First-principles data

Crystal & Symmetry & System & Functional & Remark & Result & measured \\
\hline
Mo2SiGe & No. 4 & (100)-oriented surface, 4.9 Å film & GGA-PBE & - & E_surf 1.80 J/m^2 & - \\
NbSnS4 & No. 156 & Fe atom occupying a Nb lattice site, 1 in 4 & rev-vdW-DF2 & doubtful & electronic DOS in a window of about ±0.4 eV centered on the Fermi energy 0.227 states/eV per atom & - \\
SiGe5N8 & No. 6 & neutral N monovacancy (site 1 of 8), 28-atom cell, from the pure elements & PBE+D3(BJ) & doubtful: it includes the strain energy of another functional's geometry & E_f 3.48 eV & - \\
Na4SeSO8 & No. 22 & F atom occupying an O lattice site (4-fold site), 1 in 16 & DFT-LDA & doubtful: it includes the strain energy of another functional's geometry & substitution energy -0.91 eV & - \\
CdSnAs2 & R-3m & neutral Cd interstitial, 28-atom cell & GGA-PBEsol & - & electronic DOS in a window of about ±0.4 eV centered on the Fermi energy 0.444 states/eV per atom & - \\
GeSb2Se2Te2 & R3m & - & DFT-LDA & - & mean atomic volume 26.9 Å3/atom & - \\
In3Al2P4As & No. 160 & - & PET-OMat-S (machine-learned potential) & - & bulk modulus B 64 GPa & - \\
MgGeTi2O6 & No. 146 & - & GGA-PBEsol & - & highest phonon frequency at q = 0 for the cell used in the calculation 695.3 cm-1; m_h* (harmonic average over directions) 5.048 m0 & - \\
monoclinic CsH2PO4 & No. 11 & - & GGA-PBEsol & doubtful: it includes the strain energy of another functional's geometry & E_form -1.93 eV atom⁻¹ & formation enthalpy = -374 kcal/mol (298 K) \\
LaVGe3 & No. 194 & K atom occupying a La lattice site, 1 in 6 & r2SCAN meta-GGA & - & cell parameter a 6.266 Å; lattice constant c 5.683 Å; ⟨d⟩ from the doped site to its 12 NNs 3.165 Å; lattice volume change on a per-atom basis 0.227 % & - \\
zinc-blende SiGe & No. 216 & (110)-oriented surface, 9.8 Å film, hydrogen-capped & revTPSS & - & IP 4.58 eV & - \\
GaAlBi2 & No. 1 & P atom occupying a Bi lattice site (site 6 of 6), 1 in 12 & GGA-PBE & - & substitution energy -0.68 eV & - \\